Computed values

HSE06 on r2SCAN geometries predicts that an O atom (of a hydroxyl; neighbours Ga at 1.90 Å (which has 4 O), Zn at 1.97 Å (4 O); H at 1.032 Å; 1.03 Å from the defect) at interstitial H (charge +1; as a hydroxyl; nearest metals Ga at 2.3 Å, Zn at 2.3 Å, Ga at 2.7 Å, Ga at 3.0 Å and Ga at 3.6 Å) in amorphous Ga-Zn-O with Ga:Zn = 5:1 (remark: such values missed their lab check; a learned potential made the glass) has a ¹⁷O QCC (C_Q) of 6.12 MHz and an electric field gradient asymmetry parameter of 0.20. r2SCAN on r2SCAN+rVV10 geometries gives the reaction Ge-S + HCl → Ge-Cl + H-S of one molecule with one Ge-S bond in GeS2 with an amorphous structure (at one 2.35 Å bond picked for a low transition state, with the attacked Ge bonded to 2 S, and the leaving S to 2 Ge at an angle of 83° to the bond) (remark: not checked against measurements; a learned potential made the glass) a relative energy ΔE of the reactant complex (free gas + empty glass = 0) of 0.11 eV. RPBE predicts that Ca diffusion in fcc Rh (bulk) (remark: the same calculation in r2SCAN missed its lab check) has an energy of substitutional Ca relative to the lowest-energy Ca configuration there of 0.00 eV and a ΔE(Ca_Rh–V_Rh) vs. the lowest-energy Ca configuration there of 1.23 eV. PBEsol ΔSCF on HSE06+D3(BJ) geometries predicts that a Si atom (bonded to 3 O at 1.61 to 1.66 Å and 1 Si at 2.35 Å; 1.3 Å from the defect's centre; 2.0 Å into the amorphous SiO2 from the interface) at an O vacancy (charge 0; 1.8 Å into the amorphous SiO2 from the interface) in a stack of amorphous SiO2 film on a monolayer of MoS2 (remark: atoms' shifts narrowly missed their lab check; one small model of the interface; the frozen core made Si's shifts 12% too large in test molecules) has a XPS binding-energy shift of Si 2p from the same atom's defect-free value of -0.76 eV, a Si 2p chemical shift due to initial-state effects, relative to the same atom in the defect-free system of -0.33 eV and a core-hole screening contribution to the Si 2p shift with respect to the same atom in the absence of the defect of -0.43 eV. r2SCAN+rVV10 gives Fe/TaC(100) (single adatom, bare surface) a d_min(adatom–C) at the saddle point of the lowest-energy hopping path of 2.17 Å, a vertical distance above the clean surface's outermost atom at the saddle of the minimum-barrier hop of 1.66 Å, a q_Bader(TS), lowest-barrier hop of 0.22 e and an absolute Hirshfeld spin moment of the adatom at the saddle point of the easiest hop of 3.33 Bohr magnetons. PBEsol ΔSCF on HSE06 geometries predicts that a Ga atom (bonded to 3 N at 1.95 to 2.00 Å; 1.9 Å from the defect's centre; 0.9 Å into the GaN from the interface at the Ga face (0001) of GaN) at an N vacancy (charge 0; spin moment 1 μB; 1.6 Å into the GaN from the interface at the Ga face (0001) of GaN) in a stack of Al0.25Ga0.75N/GaN(0001) with the Al0.25Ga0.75N coherently strained to the substrate (remark: atoms' shifts narrowly missed their lab check; one small model of the interface; the alloy is an ordered stand-in; the mean of any spin-split line) has a Ga 2p XPS peak shift towards higher binding energy from the mean peak position inside defect-free GaN of -0.16 eV. r2SCAN predicts that an O atom (bonded to 2 In and 2 Zn; 3.92 Å from the defect) at interstitial H (charge -1; as H on metal; nearest metals Zn at 1.6 Å, In at 2.0 Å, Zn at 2.7 Å, Zn at 2.8 Å and Zn at 3.1 Å) in amorphous In-Ga-Zn-O (In:Ga:Zn = 4:2:3) (remark: such values missed their lab check; a learned potential made the glass; usually not the lowest form at this charge; includes a lasting rearrangement of the glass) has a ¹⁷O QCC (C_Q) of -2.32 MHz and an electric field gradient asymmetry parameter of 0.21. r2SCAN gives polar orthorhombic (Pca21) ZrO2 with Sc on 12.5% of the cation sites and compensating vacancies on 3.12% of the O sites ((001) film at 0% biaxial strain, one quasi-random Zr28Sc4O62 cell, lowest unconstrained path found for polarization reversal in 32 formula units) (remark: not checked against measurements) a ferroelectric switching energy barrier of 12.5 meV per formula unit. PBE0-D3(BJ) on r2SCAN+rVV10 geometries gives the reaction Hf-O + HBr → Hf-Br + H-O of one molecule with one Hf-O bond in Hf2Si2O5N2 with an amorphous structure (at one 2.09 Å bond picked as typical, with the attacked Hf bonded to 5 O and 2 N, and the leaving O to 3 Hf at angles of 99° and 132° to the bond) (remark: a learned potential made the glass) a theoretical E_LUMO − E_HOMO at Γ for the starting cell without the molecule of 5.32 eV. ωB97M-V//ωB97X-D3(BJ) predicts that the gas-phase dissociative ionization e⁻ + CrO2H(NMe2) → Cr(O)H(NMe2)⁺ + O + 2 e⁻ (remark: not checked against measurements; unsure, as CCSD(T) disagrees; the double hybrid and the other functionals disagree; spin-contaminated) has a thermodynamic energy threshold E_thr at 0 K of 12.98 eV. r2SCAN gives an O atom (bonded to 2 In and 1 Ga; 3.87 Å from the defect) at interstitial H (charge +1; as a hydroxyl; nearest metals Ga at 2.2 Å, Ga at 2.4 Å, Ga at 2.7 Å, Ga at 2.7 Å and Ga at 2.8 Å) in amorphous In-Ga-O with In:Ga = 1:2 (remark: such values missed their lab check; a learned potential made the glass; includes a lasting rearrangement of the glass) a ¹⁷O QCC (C_Q) of 3.62 MHz and an electric field gradient asymmetry parameter of 0.21. transition-state theory with Eckart tunneling on ωB97M-V//ωB97X-D3(BJ) predicts that the gas-phase oxidative addition Cu(hfac) + H2O → CuH(hfac)(OH) (hfac: hexafluoroacetylacetonate) (remark: this method missed its lab check on rates; in ωB97M-V at 300 °C it's limited by the product's own Gibbs energy, so only an upper bound; a species has a lower, rearranged form; may be far slower at low pressure) has a log₁₀[k∞(100 °C)/(cm³ molec⁻¹ s⁻¹)] of -31.4, a log₁₀[k∞(200 °C)/(cm³ molec⁻¹ s⁻¹)] of -27.6, a log₁₀[k∞(300 °C)/(cm³ molec⁻¹ s⁻¹)] of -25.1 and a log₁₀[k∞(400 °C)/(cm³ molec⁻¹ s⁻¹)] of -23.3. r2SCAN-D4/SMD//B3LYP-D4 predicts that Sn–O bond cleavage in Sn(OH)3-OSn(OH)3 (a cluster model of SnO2) by H2O2 in aqueous solution with the reagent's O–O bond left intact (3 further explicit waters, etchant at 1 mol/L, a path on which the metal first binds the new group) (remark: this method missed its lab check; includes the metal's uptake of water; the metal may hold too few waters; forms with a further bridge, which can be much lower, were left out) has a Gibbs energy of the 2nd intermediate with respect to the infinitely separated reactants at 25 °C (bond retained, new group other than water coordinated to the metal) of -97.4 kJ mol⁻¹, a ΔG(TS3, Sn–O cleavage) vs. separated reactants at 25 °C of -57.7 kJ mol⁻¹ and a relative free energy of the product complex (PC) at 25 °C, with the sum of the isolated reactants set to zero of -68.6 kJ mol⁻¹. r2SCAN+rVV10 gives the band of the symmetric C-O stretch of O bonded to C and Hf (mixed with the C-C stretch of C bonded to C and two O; one mode per cell) at the reacting site after the step OH* + CF3COOH → O2CCF3* + H2O on hydroxylated m-HfO2(-111) (2.3 terminal OH and 2.3 μ-OH per nm²) (1.3 nm² cell) (remark: not checked against measurements; the product may have lower forms) a per-cell infrared absorption intensity for light polarized normal to the surface of 37 km/mol. r2SCAN gives the point defect Ta_i in bixbyite Sc2O3 a Bader charge on Ta for defect charge state q = -1 of 0.81 e. r2SCAN predicts that an O atom (bonded to 1 In, 1 Ga and 2 Zn; 2.55 Å from the defect) at an O vacancy (charge 0; the missing O was bonded to 2 Ga and 1 Zn; nearest metals Ga at 1.5 Å, Ga at 1.5 Å, Zn at 2.0 Å, Ga at 2.9 Å and Zn at 3.5 Å) in amorphous In-Ga-Zn-O (In:Ga:Zn = 1:3:2) (remark: not checked against measurements; a learned potential made the glass; with the core hole its sign may differ) has an O 1s binding energy shift in the initial-state approximation, relative to the O mean in the pristine film of 0.11 eV and a defect-induced initial-state shift in the O 1s binding energy of the same atom of 0.14 eV. PBEsol ΔSCF on r2SCAN+rVV10 geometries predicts that a Xe atom (no bond to the surface) of reacted XeF2 (split into Xe (with no bond to the surface) and 2 × F (on Ge)) on OH/H-terminated Ge(100)-(2×1) (one of each per dimer, all OH on the same side of the dimer row) (coverage 0.78 per nm²) (remark: not checked against measurements; other products may be lower) has a ΔEB(Xe 3d5/2) relative to Xe bound to 2 F in XeF2(g) of -4.44 eV. r2SCAN gives Si_La–Hf_La in hexagonal La2O3 [#164] (charge +2, at a 4-fold site of O, C1 but nearly Cs symmetry, atom: the defect's Si, with 4 O as neighbours) a single-atom spring constant k_max along the stiffest direction with all other atoms clamped of 45.4 eV/Å², an intermediate principal value of the onsite force-constant tensor Φii (all other atoms clamped) of 40.2 eV/Å² and an on-site force constant along the softest direction (all other atoms fixed) of 33.2 eV/Å². rev-vdW-DF2 gives atomic Si adsorbed on Mo(321) precovered with 5.4 Si per nm² (1.11 nm² cell) (remark: this method missed its lab check on clean surfaces) a formation energy referenced to gas-phase SiH4 and H2 of -0.74 eV and an adsorption energy difference from the bare surface (positive if weaker) of 1.06 eV. r2SCAN ΔSCF predicts that H_i–V_Sb in zinc-blende GaSb (charge +2, atom: Ga with 1 H at 1.59 Å and 3 Sb at 2.66 Å, 1.6 Å from the defect) (remark: such values missed their lab check, which had only other elements; one k-point can split like atoms by about 0.3 eV) has a binding-energy shift of the Ga 2p photoemission peak from its position in the defect-free material of 0.22 eV, an initial-state component of the gallium 2p XPS chemical shift, referenced to the defect-free host of 0.12 eV and a ΔEB(Ga 2p) due to final-state effects (vs. the pristine host) of 0.10 eV. HISS gives a vacancy of O next to a vacancy of O in alpha-Al2O3 [R-3c] (net spin 1 μB at charge +1 and 0 μB at charge 0) (remark: such values missed their lab check) a vertical PL energy, conduction band electron captured by the defect at q = +1 of 3.15 eV, a vertical defect-to-conduction-band transition energy, initial charge 0 of 5.61 eV, a vertical optical emission energy, defect to valence band, charge 0 before capture of 3.83 eV and a vertical valence-band-to-defect transition energy, initial charge +1 of 6.30 eV. RPBE gives tetragonal MoSi2(110) ∥ 3C-SiC(111) (Si-terminated) coincidence interface with Ti on an Si site (one solute atom per 0.71 nm², matched at 4:9 surface cells, rotated by 0.1°, SiC strained by -2% and -2.3%) (remark: not checked against measurements; an idealized interface, with no sites tried inside the SiC) an E_seg at the most stable segregation site, relative to a substitutional site in bulk MoSi2 (negative if bound) of -1.94 eV. r2SCAN with a full core hole predicts that an O atom (neighbours Ga at 1.83 Å (which has 5 O), In at 2.12 Å (6 O), In at 2.13 Å (5 O)) in InGaZnO4 (amorphous, low density, 5.53 g/cm³) (defect-free, quenched sample 6, 1 eV broadening, energy scale calibrated to ZnO's measured peak) (remark: not checked against measurements; a learned potential made the glass) has an O K-edge σ_abs at peak 1 of 2 of 1.04 Mb and a σ_abs at O K-edge peak 2 of 2 of 0.77 Mb. harmonic transition-state theory on RPBE//rev-vdW-DF2 gives SiHC(CH3)(NCH3)2(ads) → SiC(CH3)(NCH3)2(ads) + H(ads) on NiSi(010) (Ni/Si termination, b < a < c) (remark: the surface itself rearranges; a pose that displaces a surface atom is lower) a log10 of the reverse rate constant in s⁻¹ at 300 °C, per site at unit coverages of 9.0.